Simulation summary

Formula	System	Theory	Remark	Change in the same atom's Zr 3d binding energy on introducing the defect [eV]
amorphous ZrO2 on amorphous SiO2	Zr atom (bonded to 5 O at 1.93 to 2.17 Å; 2.0 Å from the defect's centre; 1.4 Å into the amorphous ZrO2 from the interface) at an O vacancy (charge +2; 0.3 Å into the amorphous ZrO2 from the interface) in a stack	HSE06 ΔSCF	atoms' shifts narrowly missed their lab check; one small model of the interface; includes a wider rearrangement of the stack; atoms move off their sites	1.04